Crystal	Space group	System	Functional	Remark	Isotropic ¹⁷O hyperfine coupling a [MHz]	Axial ¹⁷O hyperfine coupling b (A∥ = a + 2b) [MHz]	Quadrupole coupling eQVzz/h of ¹⁷O [MHz]	Net spin on the atom (in its Voronoi cell) [electrons]
monoclinic ZrO2	P21/c	N on O's site next to interstitial F, charge -1, spin 1/2, on the O site with 3 Zr at a mean 2.09 Å, about C1 symmetry, nucleus: O with 4 Zr at 2.13 to 2.33 Å, 2.67 Å from the atom with the most spin	PBEsol on HSE06 geometries	this charge is never the stable one	-12.0	-4.40	-0.96	0.027